## am-InGaZnO4, O atom (neighbours Ga at 1.97 Å (which has 5 O), In at 2.07 Å (5 O), In at 2.08 Å (5 O)), quenched sample no. 2, free of defects, convolved with a 1 eV broadening function, energies calibrated on the observed peak of ZnO
r2SCAN with half a core hole results
remark: such values missed their lab check; a learned potential made the glass
5th peak energy in O K-XANES (of 5 peaks): 545.9 eV

## a-InGaZnO (In:Ga:Zn = 2:1:1), O atom (of a hydroxyl; neighbours Zn at 2.01 Å (which has 4 O), In at 2.22 Å (6 O), In at 2.37 Å (7 O); H at 0.967 Å; 0.97 Å from the defect) at interstitial H (charge +1; as a hydroxyl; nearest metals Zn at 2.3 Å, In at 2.6 Å, In at 2.7 Å, In at 2.9 Å and In at 2.9 Å), spectrum broadened by 1 eV, photon energies calibrated using the experimental ZnO peak
r2SCAN with half a core hole results
remark: such values missed their lab check; a learned potential made the glass
5th peak energy in O K-XANES (of 5 peaks): 545.8 eV